Computed values

r2SCAN run on Sr-doped polar orthorhombic Hf₀.₅Zr₀.₅O₂ (Pca2₁) with Sr on 3.12% of cation sites and charge-compensating vacancies on 1.56% of O sites, (001) film, -3% biaxial strain, Zr₁₆Hf₁₅SrO₆₃ SQS cell, homogeneous polarization switching with polar and spacer layers interchanged (remark: not checked against measurements) finished: switching barrier = 69.0 meV per formula unit, energy of the reversed state relative to the start, with the dopants left in place = 29.8 meV per formula unit, spontaneous polarization (half the charge switched along c) = 56.9 μC/cm²
PBEsol run on Sr-doped polar orthorhombic Hf₀.₅Zr₀.₅O₂ (Pca2₁) with Sr on 6.25% of cation sites and charge-compensating vacancies on 3.12% of O sites, (111) epitaxial film, biaxial strain of 0%, alloy modelled by one Hf₁₅Zr₁₅Sr₂O₆₂ SQS, spatially uniform switching by oxygen transit through the metal planes, via Pbcm (remark: not checked against measurements) finished: switching barrier = 133.1 meV per formula unit, energy of the reversed state relative to the start, with the dopants left in place = 0.6 meV per formula unit, spontaneous polarization (half the charge switched along c) = 62.6 μC/cm²